## otherwise unpassivated GaAs(110) surface, reaction CH3* + H* → CH4(g) (recombinative desorption) at two bonded surface atoms (Ga-CH3 and N-H), 1.35 nm² cell
r²SCAN+rVV10 results
Bader charge of the reacting N atom at the transition state: -1.52 e
Bader charge of the reacting Ga atom at the transition state: 1.06 e
Bader charge of the reacting H atom at the transition state: 0.36 e
Bader charge of the reacting C atom at the transition state: -0.44 e

## β-Si₃N₄(10-10) (NH₂: 4.5 nm⁻², NH: 4.5 nm⁻²), etch step (*N)2Si(OH)2 + H2O(g) + H2O(g) → (*N)Si(OH)3 + *NH + H2O(g) (H2O breaking the Si-N back bond, with a second H2O as the proton's relay; once the site has reacted with 1 H2O), 1.32 nm² cell
r²SCAN+rVV10 results
remark: charges from the smooth valence density
Bader charge of the reacting N atom at the transition state: -2.12 e
Bader charge of the reacting Si atom at the transition state: 3.12 e

## bare W(110) surface, reaction NMe2* + H* → HNMe2 (ligand's removal by adsorbed hydrogen; following HNMe2 → NMe2* + H*), 1.13 nm² cell
r²SCAN+rVV10 results
Bader charge of the reacting N atom at the transition state: -1.13 e
Bader charge of the reacting H atom at the transition state: -0.06 e